Computed values

formula  space group  method  result
BaSn2Sb2  R-3m  r2SCAN  density 5.90 g/cm³; energy above competing phases 8 meV/atom; cohesive energy 3.24 eV/atom; states at Fermi level 0.008 per eV per atom
Rb(ClO$_4$)Ne  P6$_3$mc  HSE06  calculated least direct gap 7.62 eV